Computed values

## gas-phase dissociative ionization e⁻ + LaH(OiPr)2 → LaH(OiPr)⁺ + OiPr + 2 e⁻
PBE0-D3(BJ)//ωB97X-D3(BJ) results
remark: not checked against measurements
thermochemical reaction threshold ΔE(0 K): 9.74 eV

## H loss from SiH₂Cl₂* to give SiHCl₂* and H* on the Si-terminated (111) facet of NiSi₂ already carrying 15.6 Ni adatoms per nm², periodic surface cell of 1.15 square nanometres
optB88-vdW//rev-vdW-DF2 results
remark: the same calculation in rev-vdW-DF2 missed its lab check on clean surfaces' barriers; it binds differently on the clean surface; the top lies below the separated reactants or products
transition-state energy relative to that on the clean surface, both referenced to the gas phase: -1.68 eV

## Al/Rh-terminated RhAl(110) surface covered by a layer of N atoms, N at a coverage of 5.3 × 10¹⁸ atoms m⁻²
rev-vdW-DF2 results
remark: this method missed its lab check on pure metals; metastable, as a structure with two adatoms bonded lies lower
integral adsorption energy per N atom relative to gaseous NH₃ − 3/2 H₂, negative if exothermic: 1.11 eV

## CpIr(COD)* -> (COD)Ir(cyclo[CCHCHCHCH])* + H* on iridium(211), cod: 1,5-cyclooctadiene
RPBE//rev-vdW-DF2 results
remark: this method puts whole depositions too far uphill; an adsorbate's ring lies on the surface, and has nearly left its metal
reaction energy with each species adsorbed separately: -1.26 eV

## α-cristobalite SiO2(101) with 4.9 single silanols per nm², band of the bend of OH bonded to Ge (one mode per cell) at the reacting site before the step Ge-O-H* + HfCl4 → Ge-O-HfCl3* + HCl (earlier: GeCl4 binds at O-H and loses Cl as HCl, then H2O replaces the grafted group's Cl with OH, releasing HCl (three times)), 1.6 nm² cell
PBEsol results
remark: such values missed their lab check in r2SCAN+rVV10
harmonic frequency: 1339 cm^-1

## amorphous In-Ga-Zn oxide (In:Ga:Zn = 2:3:1), Ga atom (with a share of the trapped electrons; neighbours O at 1.86, 1.87 and 1.97 Å; nearest metal Ga at 2.39 Å; 2.34 Å from the defect) at interstitial H (charge -1; as a hydroxyl; nearest metals Ga at 2.3 Å, Zn at 2.5 Å, In at 2.6 Å, Ga at 3.1 Å and In at 3.1 Å)
LAK on r2SCAN geometries results
remark: such values missed their lab check; a learned potential made the glass; metals trap two of the electrons, and in HSE06 such forms are almost never as stable as charge +1; includes a lasting rearrangement of the glass
⁷¹Ga C_Q: -27.3 MHz
asymmetry parameter of the nuclear quadrupole interaction: 0.83

## cubic In₂O₃, O-Zr pair (Oᵢ–Zr_In), charge -1, C1 symmetry, local vibrational mode: the 4th highest of 5, mostly of atoms other than the defect's O
r²SCAN results
remark: may lie within the host's longitudinal optical band
fraction of the mode's kinetic energy on one O atom 2.58 Å from the defect O atom: 0.12
fraction of the mode's kinetic energy on one O atom 2.46 Å from the defect O atom: 0.11
normalised kinetic energy distribution (KED) weight of the O atom contributing more to the mode out of 2 nearby: 0.09
mode kinetic energy fraction on the defect O: 0.09
fraction of the mode's kinetic energy on a nearby O atom (smaller contribution of 2 such atoms): 0.06
fraction of the mode's kinetic energy on one O atom 2.50 Å from the defect O atom: 0.06

## wurtzite-phase Zn₀.₆₇Mg₀.₃₃O in which selenium occupies 8.33% of the anion positions, stress-free, single Zn₃₂Mg₁₆O₄₄Se₄ special quasirandom structure, lowest-barrier path found without constraints for polarization reversal in 48 formula units
r²SCAN results
remark: not checked against measurements
barrier height for polarization switching: 49.0 meV per formula unit

## clean GaSb (110), neutral N atom on Sb's site, 1.58 nm² simulation cell
r2SCAN+rVV10 results
Bader atomic charge of N in layer 1: -1.53 e
q_Bader(N), second atomic layer: -1.51 e
Bader charge of N in the third atomic layer: -1.48 e
Bader charge of N in layer 4: -1.48 e
q_Bader(N), sixth atomic layer: -1.48 e

## amorphous In-Ga-O with In:Ga = 1:5, Ga atom (neighbours O at 1.86, 1.88, 1.90, 1.97 and 2.00 Å; nearest metal Ga at 2.85 Å; 5.46 Å from the defect) at an O vacancy (charge +1; the missing O was bonded to 1 In and 2 Ga; nearest metals In at 2.1 Å, Ga at 2.2 Å, Ga at 2.4 Å, Ga at 2.8 Å and Ga at 2.8 Å)
LAK on r2SCAN geometries results
remark: a learned potential made the glass; this form is never the stable one in HSE06
s contribution to the local spin moment in the PAW sphere: 0.002 electrons
p component of the local spin magnetization in the PAW sphere: 0.002 electrons
d-orbital spin population in the atom's PAW sphere: 0.001 electrons

## Al₃Ir (P6₃/mmc), isolated [21̄1̄0] wire in vacuum, 1.35 nm in diameter,, wire stoichiometry Al₃₀Ir₁₀, 40 atoms in the 1D unit cell
PBEsol on rescaled r2SCAN geometries results
remark: this method missed its lab check on elements' work functions
Φ: 4.44 eV

## amorphous In-Zn-O with In:Zn = 2:1, O atom (bonded to 2 In and 2 Zn at 1.97 to 2.23 Å), quenched sample no. 5, free of defects
r2SCAN with semicore states results
remark: such values missed their lab check; a learned potential made the glass
¹⁷O quadrupolar coupling constant C_Q: -2.10 MHz

## cubic ZnTe, interstitial Au
HSE06 results
minimum Au–Zn interatomic distance in charge state +1: 2.60 Å
minimum Au–Zn interatomic distance in charge state 0: 2.66 Å
minimum Au–Zn interatomic distance in charge state -1: 2.56 Å

## elementary step HCOOH* ⟶ CHOH* + O* on a Ru(0001) surface precovered with 1,5-cyclooctadiene at 1.3 nm⁻², 1.59 nm² cell, cod: 1,5-cyclooctadiene
harmonic transition-state theory on RPBE//rev-vdW-DF2 results
remark: any barrier to entering the layer is left out
log10 of the reactive sticking probability at 300 °C, assuming no blocking by the layer: -11.8

## bare GaAs(111)B surface in its (2×2) phase, reaction Ga(C2H5)3(g) → Ga(C2H5)2* + C2H5* (dissociative adsorption) at two atoms of one trimer (bare As and bare As), 1.66 nm² simulation cell
r2SCAN+rVV10 results
remark: other bonds change too
zero-point vibrational contribution to the energy of reaction, with the separated reactants as the zero of energy and the product as the final state: 0.04 eV

## the reaction Si3H8* → SiH3SiH2* + SiH3* on Ni/Si-terminated NiSi(111) precovered with 1.9 Me-amd per nm², 1.54 nm² cell, Me-amd: N,N'-dimethylacetamidinate
RPBE//rev-vdW-DF2 results
remark: the layer rearranges into a higher form than its reference, and a lower one may exist; the search may have missed a lower arrangement of the layer; the barrier may be far too high, as the top wasn't joined to the reactant; no saddle, as the path falls straight to the products
peak energy of the proposed pathway relative to the adsorbed products at infinite separation: 2.79 eV
apparent barrier along the proposed path, referenced to the gas-phase reactant: 1.20 eV

## zircon-type HfSiO₄, vacancy-La pair (Va_O–La_Hf), charge +2, spin 1/2, about C1 symmetry, nucleus: Si with 4 O at 1.61 to 1.65 Å, 2.88 Å from the atom with the most spin
r2SCAN on HSE06 geometries results
remark: the defect's images may have set the spin's place; the isotropic part lacks core polarization
²⁹Si a_iso: 12.4 MHz
anisotropic part b of the silicon-29 hyperfine interaction (where A∥ = a + 2b): -0.48 MHz

## InGaZnO₄ in the R3m structure with 11.1% Ti occupancy of the Zn positions (dopant density 1.4×10²¹ cm⁻³), non-SOC calculation, crystal with distinct Ga and Zn layers, ordered array of charge-neutral dopants, undoped lattice constants from r2SCAN
HSE06 on r2SCAN geometries results
remark: not checked against measurements; unreliable, as the coarse k-mesh may polarize the carriers falsely
difference in valence band edge energy between spin channels (minority minus majority): 0.002 eV
spin splitting at the bottom of the conduction band (E_minority − E_majority): 0.008 eV

## amorphous In-Zn-O with In:Zn = 1:2, Zn atom (neighbours O at 1.94, 2.02 and 2.03 Å; H at 1.64 Å; nearest metal Zn at 2.62 Å; 1.64 Å from the defect) at an O vacancy with one H 3.9 Å away (charge -1; as H on metal; the missing O was bonded to 1 In and 3 Zn; the metals nearest to the vacant site are In at 1.7 Å, Zn at 1.8 Å, In at 2.4 Å, In at 2.5 Å and Zn at 3.2 Å)
r2SCAN ΔSCF results
remark: not checked against measurements; a learned potential made the glass; it may ionize in a larger cell; metals trap two of the electrons, and in HSE06 such forms are almost never as stable as charge +1; includes a lasting rearrangement of the glass; without the cell's charged background, about 0.2 eV higher per unit of positive charge
ΔBE(Zn 2p) relative to the Zn mean in the defect-free film: 0.39 eV

## RhCl₃ adsorbed on Rh(111) with a precoverage of 9.9 CO nm⁻², periodic surface cell of 1.01 square nanometres
r2SCAN+rVV10//rev-vdW-DF2 results
remark: the same calculation in rev-vdW-DF2 missed its lab check on clean surfaces; the slab's lower magnetic state isn't used
energy of adsorption (negative = exothermic): -2.46 eV

## VSi2 (P6222), F migration by the interstitial mechanism, in the slowest direction, within the (001) plane
r2SCAN + harmonic transition-state theory results
remark: not checked against measurements; most of the impurity would be trapped at vacancies, so a measured diffusivity would be lower; reaching this path from the most stable site may cost more
log₁₀ D (D in m²/s) at 100 °C: -14.1
log₁₀ D (D in m²/s) at 400 °C: -10.7
log₁₀ D (D in m²/s) at 800 °C: -9.1
Arrhenius activation energy Ea of diffusion at 400 °C: 0.56 eV
log₁₀[D₀/(m² s⁻¹)] at 400 °C: -6.5

## RuSi (Pm3̄m), solute Zn atoms, Δμi ≤ 0 and vacancy E_f ≥ 0 as the only bounds on the rich limits, no limits from other compounds
optB86b-vdW on r2SCAN geometries results
remark: the same calculation in r2SCAN missed its lab check; may not be converged with the cell's size; this route is in doubt
activation energy for Si-vacancy-mediated diffusion at equilibrium under Ru-rich conditions, referenced to the most stable site: 1.99 eV
Si-rich equilibrium activation enthalpy of diffusion via V_Si, with its most stable site as the zero of energy: 2.59 eV

## amorphous In-Ga-Zn oxide (In:Ga:Zn = 1:1:2), Zn atom (bonded to 4 O; 3.49 Å from the defect) at an O vacancy holding one H (charge +1; as H on metal; the missing O was bonded to 2 In and 2 Zn; nearest metals Zn at 1.7 Å, In at 2.2 Å, In at 2.5 Å, Zn at 2.7 Å and Ga at 3.2 Å)
r²SCAN results
remark: such values missed their lab check; a learned potential made the glass
⁶⁷Zn C_Q: -17.6 MHz
asymmetry parameter of the nuclear quadrupole interaction: 0.44

## interstitial H near the interface of GeO2 on Ge(110), 0.9 Å into the amorphous GeO2 from interface 2, bonded to 1 O at charge +1, bonded to 1 O at charge -1
HISS results
remark: one site in one model; a metastable level in HSE06; the H stays a proton, with its electrons on the stack's own atoms; the same calculation in HSE06 missed its lab check
ε(+1/0) − E_VBM, Ge: 0.92 eV